Calculated properties

Calculations on a surface Si atom (bonded to 3 Si, and to N of the adsorbate; 0.3 Å below the adsorbate-free surface's top heavy atom; one of 2 alike) beside intact adsorbed SiH2(NEt2)2 on bare Si(100) slab with p(2×2) dimer buckling (surface concentration Γ = 0.42 nm⁻²) with r2SCAN+rVV10 (remark: partly dissociated, with a bond stretched by over 18%; at best metastable, as a reacted form is lower) yield a d_min(Si–Si) of 2.35 Å, a d_max(Si–Si) of 2.43 Å and a Si(surface)-N(adsorbate) bond distance of 1.88 Å.